Formula	Symmetry	System	Theory	Remark	Result
Ba2ZnMoO6	Fm-3m	electrons	r2SCAN with spin–orbit coupling	-	maximum S²σ/τ at 300 K 16 ×10¹⁰ W/(m K² s); maximum S²σ/τ at 600 K 34 ×10¹⁰ W/(m K² s); maximum S²σ/τ at 900 K 41 ×10¹⁰ W/(m K² s)
Heusler MnCo₂Si	-	-	DFT-r2SCAN	without LO-TO splitting	top zone-centre optical mode 327 cm-1
PbB₅O₇F₃	Cmc2₁, No. 36	-	DFT-r2SCAN	-	k²_max (thickness-shear mode) 5.0 %; maximum effective transverse piezoelectric stress constant of a clamped thin film 0.38 C/m2; largest energy harvesting figure of merit e_31,f²/ε 1.9 GPa
IrY₂O₆	P2₁/c, No. 14	-	DFT-r2SCAN	-	max. phonon frequency 719 cm-1; mean vibrational frequency 348 cm-1; Debye temperature from the first moment of the phonon density of states 667 K; largest frequency gap in the phonon band structure 39 cm-1; zero-point energy 64.7 meV/atom; specific isochoric heat capacity c_v at T = 298 K 0.372 J/(g K)